Simulation summary

underdense amorphous InGaZnO₄ of density 5.24 g/cm³, O atom (bonded to 2 In and 1 Ga; 3.34 Å from the defect) at an O vacancy holding one H (charge +1; as H on metal; the missing O was bonded to 1 In and 2 Zn; nearest metals In at 1.9 Å, Zn at 2.2 Å, Zn at 2.3 Å, Zn at 3.3 Å and In at 4.1 Å) by r²SCAN (remark: not checked against measurements; a learned potential made the glass; includes a lasting rearrangement of the glass; without the cell's charged background, about 0.2 eV higher per unit of positive charge; with the core hole its sign may differ) => initial-state O 1s binding-energy shift (relative to its element's mean in the defect-free film) 0.13 eV, initial-state O 1s binding-energy shift (relative to the same atom without the defect) 0.28 eV